Computed values

HSE predicts that Ge2I6Pb (P-31m) (carriers: holes) has a hole mass in HSE06, in the lightest direction of 0.76 mₑ, a hole mass in HSE06, in the heaviest direction of 1.05 mₑ, a density-of-states mass of the holes in HSE06 of 0.90 mₑ, an assured density-of-states mass of the holes in HSE06 of 0.90 mₑ, a complexity factor of the holes in HSE06 of 0.9 and an assured complexity factor of the holes in HSE06 of 0.9.
HSE gives orthorhombic calcium hafnate (Pnma) (carriers: holes) a hole mass in HSE06, in the lightest direction of 0.71 mₑ, a hole mass in HSE06, in the heaviest direction of 3.26 mₑ, an assured density-of-states mass of the holes in HSE06 of 1.74 mₑ, a complexity factor of the holes in HSE06 of 1.3, an assured complexity factor of the holes in HSE06 of 1.3 and a least vertical distance from the holes' band to the next, near its edge, in HSE06 of 0.03 eV.
HSE gives CuHg2InSe4 (I-42m) (carriers: holes) a hole mass in HSE06, in the lightest direction of 0.66 mₑ, a hole mass in HSE06, in the heaviest direction of 0.81 mₑ, an assured density-of-states mass of the holes in HSE06 of 0.51 mₑ, a complexity factor of the holes in HSE06 of 0.6, an assured complexity factor of the holes in HSE06 of 0.6 and a least vertical distance from the holes' band to the next, near its edge, in HSE06 of 0.06 eV.